Calculated properties

Calculations on K2H2P2O6·2H2O (space group P21/c) with DFT (r2SCAN) yield an elastic constant C46 of -0.6 GPa.
With DFT (r2SCAN), we obtain for AgF₅Mg₂ (space group #63) an elastic constant C44 of 22.7 GPa, an elastic constant C55 of 33.4 GPa and an elastic constant C66 of 26.3 GPa.
Calculations on Rh4SnSb3 (space group Pm) with DFT (r2SCAN) yield an elastic constant C44 of 70.0 GPa, an elastic constant C55 of 92.4 GPa, an elastic constant C66 of 94.2 GPa, an elastic constant C15 of 0.5 GPa, an elastic constant C25 of 0.3 GPa and an elastic constant C35 of -0.6 GPa.
Calculations on C₄Sc₃Zn (space group #71) with DFT (r2SCAN) yield an elastic constant C44 of 91.9 GPa, an elastic constant C55 of 109 GPa and an elastic constant C66 of 132 GPa.